First-principles data

Task: estimate the DFT-PBEsol result for orthorhombic ZrMo2O8 ((001)-plane biaxial strain: +1.6%, cell clamped out of plane).
Answer: E_strain 3.635 meV atom⁻¹ and mean biaxial stress (tension positive) 1.810 GPa

Task: estimate the DFT-r2SCAN result for Bi2O2Se in I4/mmm (sheared by +3.6% between the [100] and [001] axes) (remark: without LO-TO splitting).
Answer: highest Γ-point phonon frequency 438 cm⁻¹